Calculated properties

Formula & Space group & System & Method & avg. NN distance r_NN [Å] & Separation of the film's two opposite outermost atomic planes [Å] & Minimum distance between any two atoms [Å] \\
\hline
(11-20) rhombohedral nitrate of potash surface & R3m & film 11.0 angstroms in thickness & r²SCAN & 1.559 & 9.760 & 1.257 \\